crystal & case & theory & remark & ΔW_sep per solute atom (Rice-Wang), solute at the most stable site of either fracture surface, negative for embrittlement [eV] & change in the Griffith work of interfacial separation due to the solute (most stable site on either fracture surface) [J/m2] \\
\hline
Nb at the (10-12)[1-210] symmetric tilt grain boundary in hcp Ru & one solute atom per 0.69 nm² & r2SCAN & only its sign was checked against measurements & 0.06 & 0.01 \\